| Compound | Case | Theory | Remark | Result |
|---|---|---|---|---|
| amorphous Al2O3 with 7.2 OH per nm² | Mo atom (in C12H31MoN4; bonded to 4 N, and to O of the surface) of reacted Mo(NtBu)2(NMe2)2 (turned into C12H31MoN4 (with H from the slab, on O)), coverage 0.45 per nm² | PBEsol ΔSCF on r²SCAN+rVV10 geometries | not checked against measurements; one small patch, and a learned potential made the glass; the surface is metastable, as it has a lower form; other products may be lower; less sure for a transition metal in a compound | core-level Mo 3d5/2 binding-energy shift (relative to Mo bonded to 4 N in gaseous Mo(NtBu)2(NMe2)2) 0.74 eV |
| adsorbate-free Ti (0001) facet | Mo atom (in C4MoO4; bonded to 4 C, and to 2 Ti of the surface) of reacted Mo(CO)6 (split into C4MoO4 (on Ti), C (on Ti), O (on Ti) and CO (on Ti)), adsorption density 0.84 nm⁻² | r²SCAN ΔSCF on r²SCAN+rVV10 geometries | not checked against measurements; other products may be lower; less sure for a transition metal in a compound | Mo 3d5/2 core-level shift vs. Mo bonded to 6 C in gaseous molybdenum hexacarbonyl (adsorbate-free surface work function added) -2.46 eV; initial-state part of the Mo 3d5/2 shift (relative to Mo bonded to 6 C in gaseous hexacarbonylmolybdenum, after adding the adsorbate-free surface's work function) 0.33 eV; final-state (screening) part of the Mo 3d5/2 shift (relative to Mo bonded to 6 C in gaseous hexacarbonylmolybdenum, after adding the adsorbate-free surface's work function) -2.79 eV |
| bare In0.5Ga0.5As(110) | Mo atom (bonded to 2 O and 2 Cl, and to As of the surface) of intact adsorbed MoO2Cl2, coverage 0.69 per nm² | r²SCAN ΔSCF on r²SCAN+rVV10 geometries | not checked against measurements; the alloy is an ordered stand-in; less sure, as electrons probably drifted into a level that the hole pulls down; less sure for a transition metal in a compound | ΔBE(Mo 3d5/2) vs. Mo bonded to 2 O and 2 Cl in MoO2Cl2(g) -3.64 eV; ΔBE_final(Mo 3d5/2) (screening term, vs Mo bonded to 2 O and 2 Cl in gas-phase MoO2Cl2) -3.29 eV |